Calculated properties

formula	space group	system	theory	net spin moment [Bohr magnetons per atom]
TaZrCrC3(010)	Imm2, No. 44	d_slab = 8.9 Å	rVV10	0.3